Computed values

GGA-PBEsol gives rhombohedral LaInF6 (No. 148) an electron effective mass of 0.85 m₀.

r²SCAN gives rhombohedral SrMgSe2 (No. 160) (remark: doubtful) an electron effective mass of 0.86 m₀.

PBEsol+D3 gives trigonal Zn2OCl2 (No. 164) an electron effective mass of 0.29 m₀.

HSE predicts that cubic Zn3PbTe4 (No. 215) has an electron effective mass of 0.16 m₀.